First-principles data

substitutional F on the O site in amorphous In-Ga-O (In:Ga = 3:1), original O-site coordination: 1 Ga + 3 In at 1.85, 2.17, 2.31 and 2.32 Å, respectively by HSE06 (relaxed in HSE06) (remark: a learned potential made the glass; not checked against measurements; one site in one model; includes a lasting rearrangement of the glass) → E_CBM - E(+/-) -1.54 eV